Simulation summary

Compound  Case  Functional  Remark  Thermochemical threshold at 0 K [eV]
the gas-phase ion-pair formation e⁻ + HCN → CH⁻ + N⁺ + e⁻  parent molecule: hydrogen cyanide  CCSD(T)//ωB97X-D3(BJ)  not checked against measurements  22.81
the gas-phase dissociative electron attachment e⁻ + TiF → Ti⁻ + F  -  PBE0-D3(BJ)//ωB97X-D3(BJ)  not checked against measurements  5.67
reaction InFI₂(g) + e⁻ → InI₂⁺(g) + F(g) + 2e⁻  -  B2GP-PLYP-D3(BJ)//ωB97X-D3(BJ)  not checked against measurements  11.70
Br atom elimination from SnOBr₂ upon gas-phase electron capture to leave the SnOBr⁻ anion  -  B2GP-PLYP-D3(BJ)//ωB97X-D3(BJ)  not checked against measurements  -1.00
the gas-phase dissociative ionization e⁻ + C6H5F → Ph + F⁺ + 2 e⁻  parent molecule: fluorobenzene  B2GP-PLYP-D3(BJ)//ωB97X-D3(BJ)  this method's mean absolute error is over its lab check's limit  22.78
neutral loss of SH on electron ionization of gaseous Sn(SH)₂ (products: Sn(SH)⁺ + SH + 2 e⁻)  -  r²SCAN-D4//ωB97X-D3(BJ)  not checked against measurements  10.21
gas-phase dissociative electron attachment e⁻ + RuCpCl(CO)2 → RuCl(CO)2 + Cp⁻  -  ωB97M-V//ωB97X-D3(BJ)  not checked against measurements  1.72
the gas-phase dissociative electron attachment e⁻ + FeBr(CO) → Fe(CO) + Br⁻  -  r²SCAN-D4//ωB97X-D3(BJ)  not checked against measurements; a ground state's spin is unsure  0.98